MgGeP2 (I-42d), +3% biaxial strain in the (001) plane; DFT-PBEsol; calculated smallest direct gap: 1.020 eV [observed: unstrained MgGeP2 (sphalerite, F-43m): band gap 2.0 eV]
Cd2Hg2ZnSe3S2 (Cm); hybrid DFT (HSE06); calculated smallest direct gap: 1.000 eV